| Crystal | Symmetry | Case | Method | Remark | Substitution energy [eV] |
|---|---|---|---|---|---|
| tetragonal RhPt₃ | I4/mmm | Au dopant on a Rh site (AuRh), substitution level 1/8 | DFT-HSE06 | - | 0.35 |
| monoclinic In₂AsSb | Pm | Sn dopant on a Sb site (SnSb) (site 3 of 3), substitution level 1/6 | r2SCAN-L | doubtful: it includes the strain energy of another functional's geometry | 0.91 |
| monoclinic SnGe₈C | Cm | Al dopant on a Ge site (AlGe) (site 4 of 8), substitution level 1/24 | PET-OMAD-S (machine-learned potential) | - | 0.38 |
| triclinic CsMnTe₂ | P-1 | Mg dopant on a Mn site (MgMn), substitution level 1/8 | PET-OMat-S (machine-learned potential) | - | -0.93 |
| Hf2SnSSe5 | Cm | P substituting for Se (site 3 of 3), 1 in 30 | r2SCAN+D3(BJ) | - | 2.29 |
| orthorhombic Ag₂GeSSe₂ | Cmc2₁ | In dopant on a Ge site (InGe), substitution level 1/6 | DFT (LDA) | doubtful: it includes the strain energy of another functional's geometry | -0.45 |
| orthorhombic MoRh₂ | Pnma | Pt dopant on a Rh site (PtRh) (site 1 of 2), substitution level 1/16 | r2SCAN+rVV10 | - | -0.18 |
| cubic Mo₃Ir | Pm-3n | Pd dopant on an Ir site (PdIr), substitution level 1/8 | DFT-PBEsol | - | 0.68 |
| rhombohedral Sc₂Se₃ | R-3m | As dopant on a Se site (AsSe) (6-fold site), substitution level 1/21 | rev-vdW-DF2 | - | 1.79 |
| 3R-CuAlO₂ | - | Ge dopant on a Cu site (GeCu), substitution level 1/7 | DFT-r2SCAN | - | 1.28 |
| V3Cr | P4/mmm | Mn substituting for Cr, 1 in 8 | MS-B86bl | doubtful: it includes the strain energy of another functional's geometry | -0.66 |
| hexagonal Ca₃NSb | P6₃/mmc | Si dopant on a Sb site (SiSb), substitution level 1/6 | DFT (LDA) | doubtful: it includes the strain energy of another functional's geometry | 2.54 |